Calculated properties

K3PaPu2Se6 (C2/m)
functional: r2SCAN+rVV10
net magnetic moment: 1.00 μB/atom

Rb2Y2UTe6 (C2/m)
functional: r2SCAN+rVV10
net magnetic moment: 0.00 μB/atom